First-principles data

## gas-phase reaction GaF → Ga + F
a collision-limit estimate on ωB97M-V//PBE0-D3(BJ) results
remark: not checked against measurements
upper-limit estimate of log10(k_∞ / s⁻¹) at T = 200 °C: -48.6
upper-limit estimate of log10(k_∞ / s⁻¹) at T = 300 °C: -37.4
upper-limit estimate of log10(k_∞ / s⁻¹) at T = 400 °C: -29.6

## the gas-phase reaction GeCl3(OSiMe3) → GeCl3 + OSiMe3
a collision-limit estimate on CCSD(T)//PBE0-D3(BJ) results
remark: not checked against measurements
upper-limit estimate of log10(k_∞ / s⁻¹) at T = 200 °C: -29.6
upper-limit estimate of log10(k_∞ / s⁻¹) at T = 300 °C: -20.9
upper-limit estimate of log10(k_∞ / s⁻¹) at T = 400 °C: -14.9

## gas-phase reaction [Zr(OiPr)4]2 → 2 Zr(OiPr)4
a collision-limit estimate on PBE0-D3(BJ) results
remark: not checked against measurements
upper-limit estimate of log10(k_∞ / s⁻¹) at T = 200 °C: 8.4
upper-limit estimate of log10(k_∞ / s⁻¹) at T = 300 °C: 11.1
upper-limit estimate of log10(k_∞ / s⁻¹) at T = 400 °C: 13.0

## gas-phase reaction As(tBu)Cl2 → AsCl2 + tBu
a collision-limit estimate on CCSD(T)//PBE0-D3(BJ) results
remark: not checked against measurements
upper-limit estimate of log10(k_∞ / s⁻¹) at T = 200 °C: -7.5
upper-limit estimate of log10(k_∞ / s⁻¹) at T = 300 °C: -2.7
upper-limit estimate of log10(k_∞ / s⁻¹) at T = 400 °C: 0.7

## gas-phase reaction MoO(NEtMe)4 → MoO(NEtMe)3 + NEtMe
a collision-limit estimate on ωB97M-V//PBE0-D3(BJ) results
remark: not checked against measurements
upper-limit estimate of log10(k_∞ / s⁻¹) at T = 200 °C: 7.6
upper-limit estimate of log10(k_∞ / s⁻¹) at T = 300 °C: 10.0
upper-limit estimate of log10(k_∞ / s⁻¹) at T = 400 °C: 11.7

## gas-phase reaction [GaCl2(SH)]2 → 2 GaCl2(SH)
a collision-limit estimate on ωB97M-V//PBE0-D3(BJ) results
remark: not checked against measurements
upper-limit estimate of log10(k_∞ / s⁻¹) at T = 200 °C: 6.9
upper-limit estimate of log10(k_∞ / s⁻¹) at T = 300 °C: 9.2
upper-limit estimate of log10(k_∞ / s⁻¹) at T = 400 °C: 10.9

## the gas-phase reaction NiCl2(py) → NiCl2 + pyridine, py: pyridine
a collision-limit estimate on ωB97M-V//PBE0-D3(BJ) results
remark: not checked against measurements
upper-limit estimate of log10(k_∞ / s⁻¹) at T = 200 °C: 2.5
upper-limit estimate of log10(k_∞ / s⁻¹) at T = 300 °C: 5.1
upper-limit estimate of log10(k_∞ / s⁻¹) at T = 400 °C: 6.9

## gas-phase reaction TeMe(nPr) → TeMe + nPr
a collision-limit estimate on CCSD(T)//PBE0-D3(BJ) results
remark: not checked against measurements; spin-orbit coupling is treated only roughly
upper-limit estimate of log10(k_∞ / s⁻¹) at T = 200 °C: -5.2
upper-limit estimate of log10(k_∞ / s⁻¹) at T = 300 °C: -1.0
upper-limit estimate of log10(k_∞ / s⁻¹) at T = 400 °C: 2.0

## gas-phase reaction Hf(NMe2)2(OH)2 → Hf(NMe2)2(OH) + OH
a collision-limit estimate on CCSD(T)//PBE0-D3(BJ) results
remark: not checked against measurements
upper-limit estimate of log10(k_∞ / s⁻¹) at T = 200 °C: -43.3
upper-limit estimate of log10(k_∞ / s⁻¹) at T = 300 °C: -32.8
upper-limit estimate of log10(k_∞ / s⁻¹) at T = 400 °C: -25.4

## gas-phase reaction InCl2(acac) → InCl2 + acac, acac: acetylacetonato
a collision-limit estimate on CCSD(T)//PBE0-D3(BJ) results
remark: not checked against measurements
upper-limit estimate of log10(k_∞ / s⁻¹) at T = 200 °C: -19.6
upper-limit estimate of log10(k_∞ / s⁻¹) at T = 300 °C: -12.5
upper-limit estimate of log10(k_∞ / s⁻¹) at T = 400 °C: -7.6

## gas-phase reaction BMe3(NMe3) → BMe3 + NMe3
a collision-limit estimate on ωB97M(2)//PBE0-D3(BJ) results
remark: not checked against measurements; at the collision or kT/h limit
upper-limit estimate of log10(k_∞ / s⁻¹) at T = 300 °C: 13.1

## gas-phase reaction SnBr3 → SnBr2 + Br
a collision-limit estimate on ωB97M(2)//PBE0-D3(BJ) results
remark: not checked against measurements
upper-limit estimate of log10(k_∞ / s⁻¹) at T = 200 °C: 1.2
upper-limit estimate of log10(k_∞ / s⁻¹) at T = 300 °C: 3.9
upper-limit estimate of log10(k_∞ / s⁻¹) at T = 400 °C: 5.7

## the gas-phase reaction Ga(OtBu)3 → Ga(OtBu)2 + OtBu
a collision-limit estimate on ωB97M(2)//PBE0-D3(BJ) results
remark: not checked against measurements
upper-limit estimate of log10(k_∞ / s⁻¹) at T = 200 °C: -22.3
upper-limit estimate of log10(k_∞ / s⁻¹) at T = 300 °C: -14.7
upper-limit estimate of log10(k_∞ / s⁻¹) at T = 400 °C: -9.4

## gas-phase reaction Mn(thd)2 → Mn(thd) + thd, thd: 2,2,6,6-tetramethyl-3,5-heptanedionato
a collision-limit estimate on PBE0-D3(BJ) results
remark: not checked against measurements
upper-limit estimate of log10(k_∞ / s⁻¹) at T = 200 °C: -27.1
upper-limit estimate of log10(k_∞ / s⁻¹) at T = 300 °C: -18.6
upper-limit estimate of log10(k_∞ / s⁻¹) at T = 400 °C: -12.6

## the gas-phase reaction As(OtBu)3 → As(OtBu)2 + OtBu
a collision-limit estimate on ωB97M(2)//PBE0-D3(BJ) results
remark: not checked against measurements
upper-limit estimate of log10(k_∞ / s⁻¹) at T = 200 °C: -15.9
upper-limit estimate of log10(k_∞ / s⁻¹) at T = 300 °C: -9.5
upper-limit estimate of log10(k_∞ / s⁻¹) at T = 400 °C: -5.0

## gas-phase reaction HfI(NMe2)3 → Hf(NMe2)3 + I
a collision-limit estimate on r2SCAN-D4//PBE0-D3(BJ) results
remark: not checked against measurements
upper-limit estimate of log10(k_∞ / s⁻¹) at T = 200 °C: -26.7
upper-limit estimate of log10(k_∞ / s⁻¹) at T = 300 °C: -19.1
upper-limit estimate of log10(k_∞ / s⁻¹) at T = 400 °C: -13.7

## the gas-phase reaction GaH2Br → GaHBr + H
a collision-limit estimate on ωB97M-V//PBE0-D3(BJ) results
remark: not checked against measurements
upper-limit estimate of log10(k_∞ / s⁻¹) at T = 200 °C: -18.9
upper-limit estimate of log10(k_∞ / s⁻¹) at T = 300 °C: -12.6
upper-limit estimate of log10(k_∞ / s⁻¹) at T = 400 °C: -8.2

## gas-phase reaction SnH2F2 → SnHF2 + H
a collision-limit estimate on CCSD(T)//PBE0-D3(BJ) results
remark: not checked against measurements
upper-limit estimate of log10(k_∞ / s⁻¹) at T = 200 °C: -17.3
upper-limit estimate of log10(k_∞ / s⁻¹) at T = 300 °C: -11.3
upper-limit estimate of log10(k_∞ / s⁻¹) at T = 400 °C: -7.1

## gas-phase reaction WCl3(OH)3 → WCl2(OH)3 + Cl
a collision-limit estimate on ωB97M-V//PBE0-D3(BJ) results
remark: not checked against measurements
upper-limit estimate of log10(k_∞ / s⁻¹) at T = 200 °C: -7.3
upper-limit estimate of log10(k_∞ / s⁻¹) at T = 300 °C: -3.1
upper-limit estimate of log10(k_∞ / s⁻¹) at T = 400 °C: -0.1

## gas-phase reaction GeCl(OH)3 → Ge(OH)3 + Cl
a collision-limit estimate on ωB97M(2)//PBE0-D3(BJ) results
remark: not checked against measurements
upper-limit estimate of log10(k_∞ / s⁻¹) at T = 200 °C: -27.5
upper-limit estimate of log10(k_∞ / s⁻¹) at T = 300 °C: -19.7
upper-limit estimate of log10(k_∞ / s⁻¹) at T = 400 °C: -14.2

## gas-phase reaction Sn(iPr-fmd)2 → Sn(iPr-fmd) + iPr-fmd, iPr-fmd: N,N'-diisopropylformamidinato
a collision-limit estimate on ωB97M-V//PBE0-D3(BJ) results
remark: not checked against measurements
upper-limit estimate of log10(k_∞ / s⁻¹) at T = 200 °C: -12.8
upper-limit estimate of log10(k_∞ / s⁻¹) at T = 300 °C: -6.8
upper-limit estimate of log10(k_∞ / s⁻¹) at T = 400 °C: -2.6

## gas-phase reaction Si(NMe2)3 → Si(NMe2)2 + NMe2
a collision-limit estimate on CCSD(T)//PBE0-D3(BJ) results
remark: not checked against measurements
upper-limit estimate of log10(k_∞ / s⁻¹) at T = 200 °C: -2.7
upper-limit estimate of log10(k_∞ / s⁻¹) at T = 300 °C: 1.1
upper-limit estimate of log10(k_∞ / s⁻¹) at T = 400 °C: 3.7

## gas-phase reaction BMe(OH)2 → BMe(OH) + OH
a collision-limit estimate on r2SCAN-D4//PBE0-D3(BJ) results
remark: not checked against measurements
upper-limit estimate of log10(k_∞ / s⁻¹) at T = 200 °C: -46.8
upper-limit estimate of log10(k_∞ / s⁻¹) at T = 300 °C: -35.4
upper-limit estimate of log10(k_∞ / s⁻¹) at T = 400 °C: -27.4

## gas-phase reaction Ge(iPr)Cl3 → GeCl3 + iPr
a collision-limit estimate on CCSD(T)//PBE0-D3(BJ) results
remark: not checked against measurements
upper-limit estimate of log10(k_∞ / s⁻¹) at T = 200 °C: -15.5
upper-limit estimate of log10(k_∞ / s⁻¹) at T = 300 °C: -9.3
upper-limit estimate of log10(k_∞ / s⁻¹) at T = 400 °C: -5.0

## gas-phase reaction Co(OAc)3 → Co(OAc)2 + OAc
a collision-limit estimate on ωB97M-V//PBE0-D3(BJ) results
remark: not checked against measurements; the functionals disagree widely
upper-limit estimate of log10(k_∞ / s⁻¹) at T = 200 °C: -2.4
upper-limit estimate of log10(k_∞ / s⁻¹) at T = 300 °C: 1.8
upper-limit estimate of log10(k_∞ / s⁻¹) at T = 400 °C: 4.7

## gas-phase reaction SiH3(SiMe3) → SiH3 + SiMe3
a collision-limit estimate on PBE0-D3(BJ) results
remark: not checked against measurements
upper-limit estimate of log10(k_∞ / s⁻¹) at T = 200 °C: -16.5
upper-limit estimate of log10(k_∞ / s⁻¹) at T = 300 °C: -10.4
upper-limit estimate of log10(k_∞ / s⁻¹) at T = 400 °C: -6.2

## gas-phase reaction MoCl5(PMe3) → MoCl5 + PMe3
a collision-limit estimate on PBE0-D3(BJ) results
remark: not checked against measurements
upper-limit estimate of log10(k_∞ / s⁻¹) at T = 200 °C: 2.2
upper-limit estimate of log10(k_∞ / s⁻¹) at T = 300 °C: 5.0
upper-limit estimate of log10(k_∞ / s⁻¹) at T = 400 °C: 7.0

## gas-phase reaction TiCl2(NMe2)2 → TiCl2(NMe2) + NMe2
a collision-limit estimate on ωB97M(2)//PBE0-D3(BJ) results
remark: not checked against measurements
upper-limit estimate of log10(k_∞ / s⁻¹) at T = 200 °C: -16.2
upper-limit estimate of log10(k_∞ / s⁻¹) at T = 300 °C: -10.0
upper-limit estimate of log10(k_∞ / s⁻¹) at T = 400 °C: -5.7

## gas-phase reaction SiMe3(iBu) → SiMe3 + iBu
a collision-limit estimate on PBE0-D3(BJ) results
remark: not checked against measurements
upper-limit estimate of log10(k_∞ / s⁻¹) at T = 200 °C: -18.9
upper-limit estimate of log10(k_∞ / s⁻¹) at T = 300 °C: -12.1
upper-limit estimate of log10(k_∞ / s⁻¹) at T = 400 °C: -7.3

## gas-phase reaction LaCl2Br → LaCl2 + Br
a collision-limit estimate on CCSD(T)//PBE0-D3(BJ) results
remark: not checked against measurements
upper-limit estimate of log10(k_∞ / s⁻¹) at T = 200 °C: -33.4
upper-limit estimate of log10(k_∞ / s⁻¹) at T = 300 °C: -24.7
upper-limit estimate of log10(k_∞ / s⁻¹) at T = 400 °C: -18.6

## gas-phase reaction TaCl5(OH2) → TaCl5 + H2O
a collision-limit estimate on r2SCAN-D4//PBE0-D3(BJ) results
remark: not checked against measurements
upper-limit estimate of log10(k_∞ / s⁻¹) at T = 200 °C: 9.0
upper-limit estimate of log10(k_∞ / s⁻¹) at T = 300 °C: 10.2
upper-limit estimate of log10(k_∞ / s⁻¹) at T = 400 °C: 11.1

## gas-phase reaction SnEt → Sn + Et
a collision-limit estimate on CCSD(T)//PBE0-D3(BJ) results
remark: not checked against measurements; spin-orbit coupling is treated only roughly
upper-limit estimate of log10(k_∞ / s⁻¹) at T = 200 °C: -3.2
upper-limit estimate of log10(k_∞ / s⁻¹) at T = 300 °C: 0.1
upper-limit estimate of log10(k_∞ / s⁻¹) at T = 400 °C: 2.4